First-principles data

xenotime-type LuPO4 | r2SCAN+D4 | a: 6.776 Å | lattice parameter c: 5.946 Å [experiment: a = 6.792, c = 5.954 Å (zircon)]